Simulation summary

Within GGA-PBEsol, a (110)-oriented beta-GaN surface (t$_{film}$ = 11.1 Å) is found to have a surface energy of 1.95 J m-2.